* RbLi2P (Pmmn, #59): r²SCAN energy above hull 0.0 meV/atom, cohesive energy 2.47 eV/atom, density 2.32 g/cm³
* Ta3Mo2Pd (P4/mmm): r²SCAN mean interband ε2 from 800 to 2500 nm 41
* Zr3Co2AuAl3 (P-62m): r²SCAN (remark: metallic, and in good metals electrons carry most of the heat) bulk over shear modulus 1.68, longitudinal sound speed 5.84 km/s, transverse sound speed 3.37 km/s, mean sound speed 3.74 km/s, Debye temperature 434 K, minimum lattice thermal conductivity 1.1 W/(m K)
* Ca$_5$Pd$_4$Au (P4/mmm, No. 123): r²SCAN absorption of a small sphere in water (400 to 700 nm) 39 μm²/μm³, absorption of a small sphere in water (700 to 1350 nm) 3.3 μm²/μm³